## gaseous As(SiH3)2⁺, singlet, rearranged, cation of: bis(silyl)arsenic
ωB97X-D3(BJ) results
minimum interatomic separation between As and Si: 2.227 Å